Computed values

Compound & Symmetry & System & Theory & Magnetic moment [μB per atom] & measured \\
\hline
Mg4VO5 & I4/m & spins parallel & PBE0-1/3 & 0.30 & - \\
MnFe3PtNi3 & Imm2 & - & optPBE-vdW & 1.52 & - \\
SmAsSe & P4/nmm, tetragonal & (001) plane strained biaxially by -1.2% & GGA-PBEsol & 1.70 & - \\
HgMn$_{5}$Se$_{3}$Te$_{3}$ & P3m1, trigonal & - & GGA-PBEsol & 2.05 & - \\
Cu$_{5}$PtCo & R3m, rhombohedral & - & r²SCAN & 0.26 & - \\
VMoS2Se2 & R3m & -0.8% biaxial strain in the (0001) plane & rev-vdW-DF2 & 0.13 & - \\
CoIr$_{2}$Fe & Pmmn, orthorhombic & - & vdW-DF-cx & 0.55 & - \\
AgPd$_{2}$Cr & P4/mmm, tetragonal & P = 16 GPa & rVV10 & 0.84 & - \\
CrSn$_{2}$Te$_{6}$ & C2/m, monoclinic & - & rev-vdW-DF2 & 0.26 & - \\
IrAg$_{2}$BaF$_{8}$ & P2/m, monoclinic & (100)-plane biaxial strain: +4.5%, cell clamped out of plane & HSE06 & 0.08 & - \\
AlCuTi & Imma, orthorhombic & - & HSE12s & 0.51 & - \\
CoMoTaTi & Imm2, orthorhombic & - & vdW-DF-cx & 0.23 & - \\
Ga$_{4}$Ni$_{5}$Mn & P4/mmm, tetragonal & - & HSE06 & 0.61 & - \\
Co$_{5}$Mo & Cmmm, orthorhombic & - & GGA-PBEsol & 0.70 & - \\
CaIrO3-type iron(III) oxide & - & (001) plane strained biaxially by -2.4% & GGA-PBEsol & 1.19 & unstrained Fe2O3 (γ, Fd-3m): saturation moment per atom = 0.49 μB (approximate) \\
HfZrVS6 & Cm & spins alternating (010) planes & rVV10 & 0.00 & - \\